First-principles data

compound & symmetry & case & theory & electronic density of states near the Fermi level (within about 0.4 eV) [states/eV per atom] \\
\hline
UTcC2 & Pnma & - & r2SCAN+D3(BJ) & 1.170 \\
Ta4W2Mo3 & P-3m1 & Cr substituting for Mo (8-fold site), 1 in 12 & r2SCAN+SOC & 0.620 \\